Simulation summary

compound & symmetry & system & method & remark & E_f [eV atom⁻¹] \\
\hline
As2Mg4Te & P-6m2, #187 & - & revPBE+D3(BJ) & - & -0.31 \\
GaInO3 & R3c, #161 & - & r2SCAN meta-GGA & - & -1.93 \\
I6Na2Pt & Fm-3m, #225 & - & DFT (PBE) & - & -0.68 \\
MoPtTi2 & Fm-3m, #225 & - & PET-OMat-S (machine-learned potential) & - & -0.64 \\
ordered WS0.75Se1.25 & P3m1, #156 & ordering with P3m1 symmetry, 15% of pairs unlike & PET-OMAD-S+D3(BJ) (machine-learned potential) & - & -0.74 \\
C2Ge2Mo3Pb & Cmm2, #35 & - & r2SCAN meta-GGA & - & 0.67 \\
SrPbTi2O6 & I-42m & - & r2SCAN meta-GGA & doubtful: it includes the strain energy of another functional's geometry & -3.03 \\
As2Ni2SrTi & R3m, #160 & - & vdW-DF-cx & - & -0.70 \\
ordered MoTe0.5Se0.5 & P3m1, #156 & - & PET-OMAD-S (machine-learned potential) & doubtful: it includes the strain energy of another functional's geometry & 0.10 \\
TaPbS2 & P63/mmc & - & AM05 & - & -0.92 \\
Co4Hf3Ni2Si6 & Fmmm, #69 & - & PW91 & doubtful: it includes the strain energy of another functional's geometry & -0.72 \\
CuO2Sc & P-6m2, #187 & - & MACE-MPA-0 (machine-learned potential) & - & -2.17 \\